DFT results

Calculations on a (112) slab of cristobalite-like BPO4 (terminated by a half-occupied layer of O, with BP beneath, from the bulk band edges) with hybrid DFT (HSE06) yield an ionization potential (IP) of 12.29 eV.
With DFT (r2SCAN), we obtain for a (010) slab of Mo3KCsO10 (space group P-1, No. 2) (K-terminated, with O beneath, from the bulk band edges) an ionization potential (IP) of 6.44 eV.
With hybrid DFT (HSE06), we obtain for the (10-1) surface of ZrSe3 (space group P21/m) (ending in Se over 2 Se, from the bulk band edges) an ionization potential (IP) of 5.53 eV.
With hybrid DFT (HSE06), we obtain for a (010) slab of Ta2Bi2SrO9 (space group Aea2, No. 41) (SrO-terminated, with 2 O beneath, from the bulk band edges) an ionization potential (IP) of 4.43 eV.
With hybrid DFT (HSE06), we obtain for a (100) slab of KH2PO4 (space group Fdd2, No. 43) (O-terminated, with HO beneath, from the bulk band edges) an ionization potential (IP) of 8.62 eV.
Calculations on a (111) slab of Sc2MnO4 (space group Fd-3m, No. 227) (terminated by a half-occupied layer of Sc, with Mn beneath, from the bulk band edges) with hybrid DFT (HSE06) yield an ionization potential (IP) of 4.03 eV.
With r2SCAN+rVV10, we obtain for the (10-116) surface of Mg4TeSe3 (space group R3m) (ending in Mg4TeSe3 over Mg4TeSe3, from the bulk band edges) an ionization potential (IP) of 5.52 eV.
With r2SCAN+U+rVV10, we obtain for a (010) slab of VTa2F12 (space group P-1, No. 2) (terminated by a half-occupied layer of F, with Ta, a half-occupied layer of F and V beneath, from the bulk band edges) an ionization potential (IP) of 6.15 eV.
Calculations on a (001) slab of HgRb2O2 (space group I4/mmm, No. 139) (Rb-terminated, with O beneath, from the bulk band edges) with hybrid DFT (HSE06) yield an ionization potential (IP) of 3.78 eV.
Calculations on a (010) slab of CsSCN (space group Pnma, No. 62) (CsSCN-terminated, with CsSCN beneath, from the bulk band edges) with r2SCAN+rVV10 yield an ionization potential (IP) of 5.53 eV.
With hybrid DFT (HSE06), we obtain for a (010) slab of Al2GaAs3 (space group Cc, No. 9) (GaAlAs2-terminated, with Al2As2 beneath, from the bulk band edges) an ionization potential (IP) of 5.65 eV.
Calculations on a (210) slab of Ti3Zn2O8 (space group P4_332, No. 212) (terminated by O (out of TiO), with O, Zn, TiO3, Ti (out of TiO) and 3 O beneath, from the bulk band edges) with hybrid DFT (HSE06) yield an ionization potential (IP) of 8.71 eV.
Calculations on the (110) surface of NdP5 (space group P21/m) (ending in NdP over P, from the bulk band edges) with hybrid DFT (HSE06) (remark: 4f levels left out) yield an ionization potential (IP) of 4.73 eV.
Calculations on a (10-11) slab of K3As (space group P6_3/mmc, No. 194) (K-terminated, with 2 K beneath, from the bulk band edges) with r2SCAN+rVV10 yield an ionization potential (IP) of 2.08 eV.
With hybrid DFT (HSE06), we obtain for a (100) slab of orthorhombic SiS2 (S-terminated, with Si beneath, from the bulk band edges) an ionization potential (IP) of 6.88 eV.
Calculations on a (101) slab of GaInCu2Te4 (space group I-42m, No. 121) (In-terminated, with Te beneath, from the bulk band edges) with hybrid DFT (HSE06) yield an ionization potential (IP) of 4.98 eV.
With hybrid DFT (HSE06), we obtain for a (10-1) slab of Sb3AsSe6 (space group P2_1/m, No. 11) (Se-terminated, with As, Se and Sb beneath, from the bulk band edges) an ionization potential (IP) of 5.00 eV.
With DFT (r2SCAN), we obtain for a (110) slab of TaCaO2N (space group Pmc2_1, No. 26) (terminated by O (out of Ca2ON), with Ta, ON, Ca2N (out of Ca2ON) and O beneath, from the bulk band edges) an ionization potential (IP) of 3.88 eV.
With DFT (r2SCAN), we obtain for a (100) slab of pyrite-type PtAs2 (As-terminated, with Pt beneath, from the bulk band edges) an ionization potential (IP) of 5.39 eV.
Calculations on a (001) slab of AlYO3 (space group Pnma, No. 62) (terminated by 2 O, with O beneath, from the bulk band edges) with hybrid DFT (HSE06) yield an ionization potential (IP) of 7.52 eV.
Calculations on a (110) slab of BeCsAsO4 (space group Pna2_1, No. 33) (terminated by a half-occupied layer of O, with 2 Cs beneath, from the bulk band edges) with DFT (r2SCAN) yield an ionization potential (IP) of 6.30 eV.
With hybrid DFT (HSE06), we obtain for the (001) surface of BaAg2SiSe4 (space group I-42m) (ending in half a plane of Ag over 2 Se, from the bulk band edges) an ionization potential (IP) of 5.03 eV.
With DFT (r2SCAN), we obtain for the (123) surface of Ba6Mg7F26 (space group Immm) (ending in half a plane of F over F, 2 F, F, half a plane of F and MgF5, from the bulk band edges) an ionization potential (IP) of 8.60 eV.
With hybrid DFT (HSE06), we obtain for the (11-2) surface of BaSn(AsO4)2 (space group C2/m) (ending in O over O and O, from the bulk band edges) an ionization potential (IP) of 8.96 eV.